DFT results

formula & system & method & remark & areal density of Ba(film)–C(electrode) contacts [per nm²] & minimum Ba(film)–C(electrode) interatomic distance d$_{min}$ [angstrom] & average Ba(film)–C(electrode) contact distance [angstrom] \\
\hline
shorted MIM structure with TiC(001) plates and a (001)-oriented P4mm BaTiO$_3$ insulator & 16 cation planes thick, ending in TiO2 below and BaO above, rock-salt TiC strained to fit the film, abrupt single-domain model, polarized away from the top interface, at the interface that the polarization points away from & r2SCAN+rVV10 & not checked against measurements; the electrode is strained by up to 8.2% & 25.4 & 3.40 & 3.40 \\